DFT results

Calculations on Pd6InPb in P4/mmm, #123 with PBE yield a formation energy referenced to the Pm-3m phases of Pd3In and Pd3Pb of 5.647 meV per atom. Calculations on ZrAgGe in I4/mmm with MACE-MPA-0 (machine-learned potential) yield a volume of 19 A^3/atom. With LDA, we obtain for the (110) facet of BC8 elemental silicon (H-terminated 7.1 Å slab) a conduction band minimum below the vacuum level of 3.7 eV. With r2SCAN, we obtain for the (100) facet of K2NiF4-type rubidium tetrachlorocadmate (film thickness 7.8 Å) an E_vac − E_VBM of 6.3 eV. With PBE, we obtain for Al4As3F3 in Cm, #8 a separation of the closest pair of atoms of 1.740 angstrom. Calculations on the (110) facet of ordered NiGe0.5Si0.5 in Pmm2, #25 (film thickness 6.8 Å) with MACE-MPA-0 (machine-learned potential) yield a specific surface energy of 0.8 J/m2. With rev-vdW-DF2, we obtain for As substituting for Te (site 4 of 4) in MoSeTe in Cm (25% As) a computed energy gap between occupied and unoccupied states of 0.000 eV. With PBEsol, we obtain for Sr2BiNbO6 in I4/m, #87 a volume of 15 A^3/atom. Calculations on neutral antisite Ti on the Nb sublattice in TiNbCN in P4/mmm, #123 (vs. pure elements, 32 atoms/cell) with PET-OMat-S (machine-learned potential) yield a ΔE_f of -1.2 eV. With r2SCAN, we obtain for the (010) facet of TiPdSi2 in Pmc21, #26 (film thickness 4.8 Å) a computed min. direct gap of 0.320 eV. Calculations on YV6Sn6 in P6/mmm, #191 with PET-OMAD-S (machine-learned potential) yield a formation energy of -0.3 eV/atom. Calculations on the (100) surface of Ca4P2O in I4/mmm (11.1 Å film) with PBEsol yield a conduction band minimum below the vacuum level of 2.7 eV. With PBEsol, we obtain for ordered In0.5Al0.5As0.5Sb0.5 in R3m, #160 a density of electronic states g(E) within roughly 0.4 eV on either side of the Fermi level of 0.068 states/eV per atom. With TPSS, we obtain for NbW2MoS8 in P3m1, #156 (remark: doubtful) a density of electronic states g(E) within roughly 0.4 eV on either side of the Fermi level of 0.187 states/eV per atom. With r2SCAN+rVV10, we obtain for FeCoNi in P3m1, #156 (remark: doubtful: it includes the strain energy of another functional's geometry) a formation energy of 0.0 eV/atom. With r2SCAN, we obtain for the (001) surface of NaHS in P21/m (11.6 Å film) an E_vac − E_VBM of 5.5 eV. Calculations on aluminum orthotantalate (AlTaO4) in C2/m, #12 with PBEsol yield a computed widest band gap in the vicinity of the Fermi level of 4.151 eV and a computed energy gap between occupied and unoccupied states of 4.151 eV. Calculations on the (100) facet of stishovite (silicon(IV) oxide) (film thickness 19.0 Å) with PBE yield a specific surface energy of 1.0 J/m2. Experimentally, SiO2 (amorphous) has a mean surface energy of 0.259 J/m² (296 K, heat of solution). Calculations on a neutral Te vacancy (3-fold site) in diantimony tritelluride (Sb2Te3) in R-3m, #166 (35-atom simulation cell, -1% equibiaxial strain parallel to (0001)) with revPBE+D3(BJ) yield a computed energy gap between occupied and unoccupied states of 0.000 eV. With PBE, we obtain for CdHg5Se6 in Pm, #6 a Se–neighbour distance averaged over the 4 closest atoms of 2.706 angstrom. Calculations on the (11-20) facet of germanium(II) sulfide (GeS) in R3m, #160 (film thickness 7.5 Å) with HSEsol (remark: doubtful: the cells may differ in a second way, such as a distortion that only some of them made, so their differences needn't come from the stated change) yield a computed E_g of 1.3 eV. Experiment gives bulk GeS (phase not stated) a band gap of 1.65 eV (direct). With PBEsol, we obtain for the (001) surface of tetragonal scheelite BiVO4 in I41/a (8.7 Å film) an E_vac − E_VBM of 7.1 eV. With PBE+D3(BJ), we obtain for an atomically thin sheet of PAsO4 in Pnma, #62 (3L) a conduction band minimum below the vacuum level of 4.6 eV. Calculations on Cd3Hg5Zn2Te10 in P1 with PBEsol yield a formation energy of -0.3 eV/atom. With LDA, we obtain for the (100) surface of β-Ga2O3 in C2/m (11.9 Å film) an E_vac − E_VBM of 7.4 eV. Calculations on ordered Sr0.5Ca0.5 in Pmma, #51 with PBEsol yield a volume of 46 A^3/atom. With LAK, we obtain for the (0001) facet of beta-trisilicon tetranitride (film thickness 7.3 Å) (remark: doubtful: it includes the strain energy of another functional's geometry) a specific surface energy of 3.0 J/m2. Experiment gives Si3N4 (phase not stated) a mean surface energy of 1.8 J/m² (powder, clean, not oxidised). Calculations on ordered AlP0.5As0.5 in R3m, #160 with r2SCAN yield a unit-cell parameter a of 3.941 angstrom and a c lattice constant of 19.31 angstrom. With r2SCAN+rVV10, we obtain for Ga3Al2InN6 in P31m, #157 an average electron effective mass of 0.22 mₑ. Calculations on an Ag substitutional on Pd in PdNiSi2 in Pmn21, #31 (1/8 substitution) with AM05 (remark: doubtful: it includes the strain energy of another functional's geometry) yield an energy of substitution of 2.2 eV. Calculations on a neutral Ni vacancy (next to 8 Ni and 4 Pt) in FePtNi6 in P4/mmm, #123 (supercell of 32 atoms) with PBE yield a density of electronic states g(E) within roughly 0.4 eV on either side of the Fermi level of 1.163 states/eV per atom, a spin polarization near the Fermi level of -51.62 %, a total spin magnetic moment of the cell of 27.54 Bohr magnetons and a maximum atom-resolved spin moment of 2.817 Bohr magnetons. With PBE0, we obtain for Pb2ZrTiO6 in Pmm2 a computed widest band gap in the vicinity of the Fermi level of 4.123 eV and a computed energy gap between occupied and unoccupied states of 4.123 eV.